{"formula": "K3HI2", "sg": "No. 123", "xc": "PET-OMat-S+D3(BJ) (machine-learned potential)", "elastic constant C11 [GPa]": 20.69, "elastic constant C12 [GPa]": 11.14, "elastic constant C13 [GPa]": 1.42, "elastic constant C33 [GPa]": 15.94, "elastic constant C44 [GPa]": -6.97}
{"formula": "ReO3-type tungsten trioxide", "case": "at the lattice parameters of ReO3", "xc": "PBE", "remark": "doubtful", "elastic constant C11 [GPa]": 715.5, "ν_H": 0.293, "polycrystalline longitudinal sound velocity [km s⁻¹]": 7.989}
{"formula": "LiCuBi", "sg": "F-43m", "xc": "PET-OMat-S (machine-learned potential)", "elastic constant C11 [GPa]": 37.58, "elastic constant C12 [GPa]": 44.32, "elastic constant C44 [GPa]": -17.72}
{"formula": "HfSi4C5", "sg": "No. 160", "xc": "PET-OMat-S (machine-learned potential)", "elastic constant C11 [GPa]": 377.2, "elastic constant C12 [GPa]": 101.2, "elastic constant C13 [GPa]": 63.94, "elastic constant C33 [GPa]": 454.3, "elastic constant C44 [GPa]": -81.35}
{"formula": "cubic Ag2O", "sg": "Pn-3m", "xc": "r²SCAN", "elastic constant C11 [GPa]": 83.64, "elastic constant C12 [GPa]": 82.35, "elastic constant C44 [GPa]": -0.94}
{"formula": "AsGa3N4", "sg": "No. 156", "xc": "PET-OMat-S (machine-learned potential)", "elastic constant C11 [GPa]": 255.3, "elastic constant C12 [GPa]": 93.93, "elastic constant C13 [GPa]": 57.65, "elastic constant C33 [GPa]": 155.2, "elastic constant C44 [GPa]": -66.17}
{"formula": "CuIn", "sg": "No. 221", "xc": "MACE-MPA-0 (machine-learned potential)", "elastic constant C11 [GPa]": 75.27, "elastic constant C12 [GPa]": 79.86, "elastic constant C44 [GPa]": 12.09}
{"formula": "body-centered cubic nickel", "xc": "EAM (force field)", "remark": "doubtful: the cell is unstable against strain in DFT", "elastic constant C11 [GPa]": 101.9, "elastic constant C12 [GPa]": 165.1, "elastic constant C44 [GPa]": 135.6}